Computed values

Formula & Space group & System & Method & Remark & Result \\
\hline
aqueous cleavage of the Si-O bond of Si(OH)2-O in the ring Si(OH)2O(Si(OH)2O)2 (a cluster model of strained SiO2) by water (helped by H3PO4) & - & plus 3 explicit H2O, etchant conc. 1 M, proceeding associatively & r²SCAN-D4/SMD//B3LYP-D4 & this method missed its lab check & Gibbs free energy barrier at 25 °C (largest rise from the reactants or any preceding minimum) 62.7 kJ/mol; base-10 logarithm of the per-bond Eyring rate in s⁻¹ at 25 °C and an etchant concentration of 1 mol L⁻¹ 1.8 \\
Si on Ga's site with added H near the interface of pseudomorphic Al0.25Ga0.75N on GaN(0001) & - & 4.2 Å into the Al0.25Ga0.75N from interface 1, the Ga face, (0001), of GaN against Al0.25Ga0.75N & HISS & one site in one model; not checked against measurements & H binding energy E_b (free-atom reference, positive if bound, E_F at the GaN CBM) 1.50 eV \\
indium gallium oxide (amorphous, 1 In per 1 Ga) & - & In atom (bonded to 6 O; 3.64 Å from the defect) at an O vacancy with one H 3.2 Å away (charge -1; as H on metal; the missing O was bonded to 1 In and 2 Ga; the metals nearest to the vacant site are In at 1.7 Å, Ga at 1.7 Å, Ga at 2.2 Å, Ga at 2.6 Å and Ga at 3.5 Å) & LAK on r²SCAN geometries & such values missed their lab check, which had only other elements; a learned potential made the glass; metals trap two of the electrons, and in HSE06 such forms are almost never as stable as charge +1; includes a lasting rearrangement of the glass & ¹¹⁵In quadrupolar coupling constant C_Q 304 MHz \\
the aqueous cleavage of the Si-O bond of Si(OSiH3)(OH)2-OSiH3 (a cluster model of SiO2) by water & - & 2 further explicit waters, in pure water, an alternative to the lowest path found, associative path & PBE0-D3(BJ)/SMD//B3LYP-D4 & this method missed its lab check & Gibbs free energy barrier at 25 °C (largest rise from the reactants or any preceding minimum) 88.5 kJ/mol \\
HfZrO4 & Pc & N on O's site, on the O site with 2 Hf + 1 Zr neighbours at a mean 2.11 Å, net spin 0 μB at charge +1 and 1 μB at charge 0 & DFT-HSE06 & a lower electronic state was found; one charge is never the lowest (negative U); one vibration describes it poorly; the host also self-traps holes; such barriers missed their lab check, and real ones can be far lower & classical hole capture barrier at charge 0 from the configuration coordinate diagram 0.05 eV \\
hydroxylated α-Al2O3(0001), with 15.3 bridging OH per nm² & - & band of the bend of OH bonded to two Al and Hf (the higher in wavenumber of 2 such; one mode per cell) at the reacting site after the step O-H* + O-Hf(OH)3* → (O)2Hf(OH)2* + H2O (earlier: HfCl4 binds at O-H and loses Cl as HCl, then H2O replaces the grafted group's Cl with OH, releasing HCl (three times)), 1.4 nm² cell & DFT-PBEsol & such values missed their lab check in r2SCAN+rVV10; the product may have lower forms & harm. freq. 1033 cm^-1 \\
initially bare Mo(100), then modified (added Cl: 5.1 per nm²) & - & recoil ejection of MoCl from the surface, kick along the outward normal to the group MoCl as a whole with ligands that it shared with its neighbours, which has 9 Mo-Mo and 1 Cl-Mo bonds to the surface and whose Mo lies 2.12 Å below the highest atom, 0.79 nm² cell at 0 K, one trajectory after a recoil of 8.187 eV & r²SCAN molecular dynamics & - & magnetic moment summed over the atomic spheres of the MoCl at 176.04 fs 3.92 Bohr magnetons; magnetic moment summed over the atomic spheres of the MoCl at 229.62 fs 4.02 Bohr magnetons \\
atomically adsorbed iodine on Cl-covered NiSi2(111) (Si-terminated, initial Cl coverage 7.8 per nm²) & - & 1.15 nm² of surface per periodic cell & optB88-vdW//rev-vdW-DF2 & the same calculation in rev-vdW-DF2 missed its lab check on clean surfaces; the surface itself rearranges; the layer rearranges into a higher form than its reference, and a lower one may exist & adsorption energy, with more negative values meaning stronger binding -1.04 eV; weakening of adsorption relative to the clean surface (positive if weaker) 1.50 eV \\
wurtzite gallium nitride & - & Mg-Li pair (Mg_Ga–Li_Ga), spin state with total moment 1 μB for defect charge 0 and 2 μB for defect charge -1, metastable form of the defect at charge 0 & DD-r²SCAN & may be a broken-symmetry spin state; such values missed their lab check & ħΩ (charge 0, 0/-1 configuration coordinate) 35 meV; relaxation energy in charge state -1, from the equilibrium geometry of charge state 0 0.73 eV; S (q = -1, from the q = 0 geometry) 16; ħΩ (charge -1, 0/-1 configuration coordinate) 42 meV; emission bandwidth at 0 K for electron capture by a center of charge 0 0.40 eV \\
argutite (germania) & - & Ge-site Fe (Fe_Ge), charge +1, spin 3/2, about D2h symmetry, nucleus: O with 3 Ge at 1.88 to 1.91 Å, 3.92 Å from the atom with the most spin, mean of 8 alike & DFT-HSE06 & - & smallest-magnitude principal value of the ¹⁷O hyperfine tensor 0.01 MHz; ¹⁷O principal hyperfine coupling constant (middle by magnitude) -0.01 MHz; ¹⁷O principal hyperfine coupling constant (largest in magnitude) -0.89 MHz; core-polarization contribution to the ¹⁷O isotropic hyperfine coupling constant 0.11 MHz \\
reaction ZrCp2Cl2(g) + 2 SiCl4(g) + 10 H2(g) → ZrSi2(s) + 5 C2H4(g) + 10 HCl(g) & - & - & rev-vdW-DF2 & this method missed its lab check, putting depositions too far uphill & ΔE_el for the reaction 9.10 eV; reaction free energy at 200 °C with each gas at 1 bar 7.23 eV; reaction free energy at 300 °C with each gas at 1 bar 6.70 eV; reaction free energy at 400 °C with each gas at 1 bar 6.21 eV \\
(Zn, W) co-doped monoclinic Hf0.5Zr0.5O2 (P21/c) with 3.12% Zn and 3.12% W on the cation sites & - & relaxed lattice parameters and positions (zero stress), one Hf15Zr15ZnWO64 SQS, no configurational averaging & HSE06 on r²SCAN+rVV10 geometries & not checked against measurements & HOMO offset relative to the polar orthorhombic Pca2_1 phase, with levels aligned at the anions 0.01 eV; conduction band minimum relative to that of the polar Pca21 phase (aligned at the anions) -0.13 eV \\
hydroxylated monoclinic HfO2(-111) surface (2.3 terminal OH/nm², 2.3 bridging OH/nm²) & - & C atom (in C10H14IrO4; bonded to H and 2 C; one of 2 alike) of the adsorbed product of the step O-H* + Ir(acac)3 → O-Ir(acac)2* + Hacac, adsorbate coverage of 0.76 per nm² & r²SCAN+rVV10 & the product may have lower forms & carbon–hydrogen bond length 1.08 Å; length of the C–C bond 1.40 Å; height z (z = 0 at the top heavy atom of the adsorbate-free surface) 2.1 Å \\
HfSiO4 & I41/amd & Ti on Hf's site, charge +1, spin 1/2, about C1 symmetry, nucleus: O with 1 Si at 1.61 Å and 2 Hf at 2.11 to 2.26 Å, 2.62 Å from the atom with the most spin & DFT-HSE06 & - & smallest-magnitude principal value of the ¹⁷O hyperfine tensor 4.12 MHz; ¹⁷O principal hyperfine coupling constant (middle by magnitude) 4.23 MHz; ¹⁷O principal hyperfine coupling constant (largest in magnitude) -13.2 MHz; core-polarization contribution to the ¹⁷O isotropic hyperfine coupling constant 4.64 MHz \\
tungsten (W) & Im-3m & S interstitial at a ⟨100⟩ edge dislocation, Burgers vector b = ⟨100⟩, ξ = ⟨011⟩, glide on (011), linear defect density of 1 per 8.9 Å & r²SCAN on PBEsol geometries & this method missed its lab check & dislocation binding energy E_b (E_b > 0 means attraction) 8.03 eV \\
Cl adatom overlayer on Rh(100) & - & 1.16 nm² of surface per periodic cell & RPBE//rev-vdW-DF2 & - & E_form per adsorbate (mean, 10.3 nm⁻², Cl2(g) reference) -1.18 eV; E_form per adsorbate (mean, 13.8 nm⁻², Cl2(g) reference) -0.44 eV \\
Ru vacancy in a stack of amorphous Al2O3 between Ru(0001) electrodes & - & electrode side of interface 1, 4.2 Å from the interface, 12 Ru neighbours, 10.5×10¹³ /cm² & LAK & one site in one model; far spins add noise; not checked against measurements & formation energy at the electrode's Fermi level against hcp Ru 2.27 eV \\
monolayer PbGeS2 in the SnS structure, Ge and S on top, Pb and S at the bottom & - & zigzag-direction polar variant, lattice of the polar phase & DFT (LDA) & not checked against measurements & total energy with respect to the polar structure 69.78 meV per 4-atom cell \\
oxygen vacancy in amorphous In–Sn–O (In:Sn = 5:1) & - & - & HSE06 (relaxed in HSE06) & a learned potential made the glass; not checked against measurements; the RPA puts such levels lower in energy; some of its traps are shallow in r2SCAN, and may ionise in a larger cell; leaves out sites that trap nothing; at some sites another trap is over 1 eV lower & SD of the (+2/0) CTL over sites 0.45 eV; σ of ε(+2/0) over sites, after any downhill hop at each charge 0.38 eV \\
intermediate in the insertion reaction YCl3 + SiF2 → Y(SiClF2)Cl2 in the gas phase & - & 2S+1 = 1, bonds present: old and new, off-path structure & PBE0-D3(BJ)//ωB97X-D3(BJ) & not checked against measurements & enthalpy relative to the separated reactants at 298 K -112.5 kJ/mol \\
(2×1)-reconstructed Si0.5Ge0.5(100) surface with each dimer atom terminated by one hydrogen atom & - & etch step (*Ge)(*Si)(*SiH)GeF + HF(g) + H2O(g) → (*Si)(*SiH)GeF2 + *GeH + H2O(g) (HF breaking the Ge-Ge back bond, with H2O as the proton's relay), initial d(Ge–F) = 1.77 Å, d(Ge–Si) = 2.40 and 2.47 Å, d(Ge–Ge) = 2.44 Å at the reacting Ge, cleaved bond 2.44 Å, cell area 1.22 nm² & transition-state theory on r²SCAN+rVV10 & this method missed its lab check on barriers; one random arrangement of the alloy & decadic logarithm of the barrier-crossing rate constant in s⁻¹ from the adsorbed state at 25 °C -14.0; decadic logarithm of the barrier-crossing rate constant in s⁻¹ from the adsorbed state at 250 °C -3.1; decadic logarithm of the barrier-crossing rate constant in s⁻¹ from the adsorbed state at 600 °C 2.7 \\
zinc-blende ZnSe & F-43m & Zn-site Ge (Ge_Zn), total spin moment of 1 μB in the +1 charge state and 0 μB in the 0 charge state & r²SCAN + one-dimensional multiphonon theory with HSE06 coupling & other routes probably dominate; such values missed their lab check badly, and real capture can be far faster & electron capture cross-section σ_n at 300 K via direct multiphonon emission, defect charge q = +1 before capture 1.5e-15 cm²; direct nonradiative multiphonon hole capture cross section at T = 300 K, initial charge state 0 7.3e-21 cm² \\
single Co adatom on monolayer h-BN under 1.5% of biaxial tension & - & - & rev-vdW-DF2 & the same calculation in r2SCAN+rVV10 missed its lab check on barriers; a closer site of lower spin may have been missed & E_a for hopping along the fast-diffusion direction 0.126 eV \\
(V_O + H) complex near the interface of a Hf0.5Zr0.5O2/SiO2 stack on a Si(001) substrate & - & interface 2 (first one between SiO2 and Hf0.5Zr0.5O2), 0.1 Å into a-Hf0.5Zr0.5O2 & DFT-r2SCAN & one site in one model; not checked against measurements & hydrogen binding energy referenced to the free atom for a Fermi level at the silicon conduction band edge (positive when bound) 2.31 eV \\
the reaction Ti(N(CH3)2)2Cl2(g) + 6 SiH3Cl(g) → TiSi2(s) + 4 SiH2Cl2(g) + 2 CH3NCH2(g) + 6 H2(g) & - & - & RPBE//rev-vdW-DF2 & this method missed its lab check, putting depositions too far uphill & ΔE_el for the reaction 2.43 eV; reaction free energy at 200 °C with each gas at 1 bar -0.75 eV; reaction free energy at 300 °C with each gas at 1 bar -1.31 eV; reaction free energy at 400 °C with each gas at 1 bar -1.88 eV \\
rutile (titanium dioxide) & - & Mg-F pair (Mg_Ti–F_O), charge 0, spin 1/2, about C1 symmetry, nucleus: O with 3 Ti at 1.92 to 2.05 Å, 2.77 Å from the atom with the most spin, mean of 2 alike & r²SCAN on HSE06 geometries & this charge is never the stable one; in a test radical the isotropic part was over 25% off the all-electron value & isotropic ¹⁷O hyperfine constant A_iso -4.28 MHz; A_dip(¹⁷O) (A∥ = A_iso + 2A_dip) -4.27 MHz \\
interstitial H near the interface of SiO2 on Si0.5Ge0.5(001) strained to Si & - & distance from interface 1 8.6 Å into Si0.5Ge0.5, charge +1 structure bonded to 1 Ge + 1 Si, charge -1 structure bonded to 1 Si & DFT-HSE06 & one site in one model; includes a wider rearrangement of the stack; this method missed its lab check; includes rebonding & mass-weighted distortion ΔQ (+1/-1) 23.4 amu^½ Å \\
gallium zinc oxide (amorphous, 2 Ga per 1 Zn) & - & Ga atom (bonded to 4 O; 3.94 Å from the defect) at an O vacancy (charge 0; the missing O was bonded to 2 Ga and 1 Zn; nearest metals Ga at 1.4 Å, Ga at 1.7 Å, Zn at 2.1 Å, Ga at 3.5 Å and Ga at 3.8 Å) & DFT-r2SCAN & such values missed their lab check; a learned potential made the glass & gallium-71 quadrupolar coupling C_Q 24.6 MHz; asymmetry parameter of the nuclear quadrupole interaction 0.74 \\
P-doped GaN (P63mc, 2.78% of N sites substituted, 1.2×10²¹ cm⁻³) & - & neutral dopants arranged periodically, fixed undoped r2SCAN cell, without spin-orbit interaction & HSE06 on r²SCAN geometries & not checked against measurements; the valence band edge is ill-defined & doping-induced shift of the lowest sublevel of the split valence band edge -0.233 eV; lowest-sublevel spectral weight of the split valence band edge E_v 49 %; dopant-induced energy shift of the second-lowest-lying state split from the valence-band edge 0.379 eV; spectral weight of the second-lowest sublevel of the split valence band edge 47 % \\
bare Ru(0001) & - & C atom (in C14H18Ru; bonded to H and 2 C, and to Ru of the surface; C-C 1.43 to 1.47 Å, C-surface Ru 2.19 Å) of reacted Ru(EtCp)2 (rearranged), coverage 0.99 per nm² & RPBE ΔSCF on r²SCAN+rVV10 geometries & not checked against measurements; other products may be lower & core-level C 1s binding-energy shift (relative to C bonded to H, 2 C and Ru in gaseous Ru(EtCp)2, the lower in binding energy of 2 such, after adding the adsorbate-free surface's work function) -1.10 eV \\
molybdenum mononitride (MoN) & Pnma & vacancy-mediated migration of Nb, substituting for Mo, with an Mo vacancy partner, cell setting b < c < a, rich conditions bounded by the elemental phases or by spontaneous vacancy formation, other compounds neglected & DFT-r2SCAN & this method missed its lab check; the perfect host can distort, which makes this less sure; diffusion in real samples may be far faster & Mo-rich activation energy for diffusion via equilibrium vacancies 3.69 eV; N-rich activation energy for diffusion via equilibrium vacancies 2.67 eV \\
amorphous In-Ga-Zn-O (In:Ga:Zn = 4:1:1) & - & In atom (bonded to 5 O; to 6 O without the defect; 2.67 Å from the defect) at interstitial H (charge -1; as a hydroxyl; nearest metals In at 2.6 Å, In at 2.7 Å, In at 2.7 Å, In at 2.7 Å and In at 2.7 Å) & HSE06 on r²SCAN geometries & such values missed their lab check, which had only other elements; a learned potential made the glass; the structure isn't a minimum in HSE06; it may ionize in a larger cell; metals trap two of the electrons, and in HSE06 such forms are almost never as stable as charge +1 & ¹¹⁵In quadrupolar coupling constant C_Q 149 MHz \\